r2SCANh gives Cs2LiInH6 (space group P-3m1) a magnetic moment per atom of 0.0 μB/atom.
r2SCAN+U+rVV10 predicts that KVWCl6 (potassium vanadium tungsten chloride) (space group P1) has a magnetic moment per atom of 0.0 μB/atom.
DFT (PBE) gives BaB2F8 (space group C2/m) a magnetic moment per atom of 0.0 μB/atom.
r2SCAN meta-GGA predicts that Ba3V2S8 (barium vanadium sulfide) (space group R-3m) has a magnetic moment per atom of 0.0 μB/atom.
DFT (PBE) gives Li3BF6 (space group P2_1/m) a magnetic moment per atom of 0.0 μB/atom.
r2SCAN+rVV10 gives HfFeI3Cl3 (space group Pmn2_1) a magnetic moment per atom of 0.0 μB/atom.
r2SCAN+U gives SrMgHf2O6 (strontium magnesium hafnium oxide) (space group Cmcm) a magnetic moment per atom of 0.0 μB/atom.
r2SCAN meta-GGA predicts that KCu(CO3)2 (space group R-3) (remark: the magnetic order is undecided) has a magnetic moment per atom of 0.2 μB/atom.
r2SCAN meta-GGA predicts that Rb2TiH6 (rubidium titanium hydride) (space group Fm-3m) has a magnetic moment per atom of 0.0 μB/atom.
r2SCAN+rVV10 predicts that Eu3SnI2 (europium tin iodide) (space group P-3m1) has a magnetic moment per atom of 0.0 μB/atom.
r2SCAN meta-GGA gives BaNiRuAs2 (space group I-4m2) (remark: the magnetic order is undecided) a magnetic moment per atom of 0.1 μB/atom.
r2SCAN meta-GGA predicts that Pa2Mo3Si4 (protactinium molybdenum silicide) (space group P2_1/c) has a magnetic moment per atom of 0.0 μB/atom.
r2SCAN+rVV10 gives Cs2Be2O3 (cesium beryllium oxide) (space group R-3m) a magnetic moment per atom of 0.0 μB/atom.
r2SCAN meta-GGA predicts that InGaTe2 (indium gallium telluride) (space group P-3m1) has a magnetic moment per atom of 0.0 μB/atom.
r2SCAN+U gives VBr3 (space group P63/mcm) a magnetic moment per atom of 0.0 μB/atom.
r2SCAN meta-GGA predicts that Cs2NiO2 (cesium nickel oxide) (space group I4/mmm) has a magnetic moment per atom of 0.0 μB/atom.
r2SCAN meta-GGA predicts that CuCdPS4 (space group I-4) has a magnetic moment per atom of 0.0 μB/atom.
r2SCAN meta-GGA gives YPtCu4 (space group F-43m) a magnetic moment per atom of 0.0 μB/atom.
r2SCAN meta-GGA predicts that K2PdBr4 (potassium palladium bromide) (space group P4/mmm) has a magnetic moment per atom of 0.0 μB/atom.
r2SCAN meta-GGA gives the Ba-Zn-Sn compound Ba2Zn3Sn (space group P6/mmm) a magnetic moment per atom of 0.0 μB/atom.
r2SCAN+rVV10 gives CdBaOS (space group P6_3mc) a magnetic moment per atom of 0.0 μB/atom.
r2SCAN+rVV10 gives YTiS3 (yttrium titanium sulfide) (space group Pnma) a magnetic moment per atom of 0.2 μB/atom.
r2SCAN meta-GGA gives TlCs2AsCl6 (space group Fm-3m) a magnetic moment per atom of 0.0 μB/atom.
r2SCAN meta-GGA gives Zn3S2O11Te (space group P1) a magnetic moment per atom of 0.0 μB/atom.
HSE06 hybrid DFT predicts that K2RuTaO6 (potassium ruthenium tantalum oxide) (space group Fm-3m) has a magnetic moment per atom of 0.0 μB/atom.
r2SCAN meta-GGA predicts that Ta4O5 (tantalum oxide) (space group Cmmm) has a magnetic moment per atom of 0.0 μB/atom.
r2SCAN+rVV10 predicts that Ti3Sn2O8 (titanium tin oxide) (space group R-3m) has a magnetic moment per atom of 0.0 μB/atom.
DFT (PBE) gives RbNiCrF6 (space group F-43m) a magnetic moment per atom of 0.6 μB/atom.
r2SCAN meta-GGA gives La3NiGe5 (lanthanum nickel germanide) (space group R32) a magnetic moment per atom of 0.0 μB/atom.
HSEsol gives the Li-Sr-Bi compound LiSrBi (space group Pnma) a magnetic moment per atom of 0.0 μB/atom.
r2SCAN meta-GGA gives HfWN (hafnium tungsten nitride) (space group P4/nmm) a magnetic moment per atom of 0.0 μB/atom.
r2SCAN meta-GGA gives LuBeGe (lutetium beryllium germanide) (space group P6_3/mmc) a magnetic moment per atom of 0.0 μB/atom.